Simulation summary

Q: What does r2SCAN+rVV10 give for a surface W atom (bonded to H and 10 W, and to S of the adsorbate; 0.1 Å above the adsorbate-free surface's top heavy atom) beside reacted MeSH (split into CH3S (on W) and H (on W)) on bare W(110) (coverage 0.88 per nm²) (remark: other products may be lower)?
A: The bond length W-H is 2.03 Å, the shortest bond length W-W is 2.70 Å, the longest bond length W-W is 3.20 Å and the bond length W-S (to the adsorbate) is 2.45 Å.